First-principles data

With HSE, we obtain for AlGaGeO5 (Cmc2_1) a computed bandgap of 5.34 eV.
With HSE, we obtain for the (0001) face of Ni3AuSb8 (R-3) (3.6 Å film) (remark: doubtful) a DOS near E_F (about ±0.2 eV) of 0.472 states/eV per atom.
Calculations on Zn_Ga in Zr3GaN2 (P6_3/mmc) (1 in 6) with r²SCAN yield an energy of substitution of 0.97 eV.
With r²SCAN, we obtain for Zn_Cu in TiIr2Cu (P4/mmm) (1 in 8) a lattice parameter a of 3.933 Å, a c of 3.554 Å, a mean dopant-site bond length (CN = 12) of 2.709 Å and a relative change in volume per atom of 0.361 %.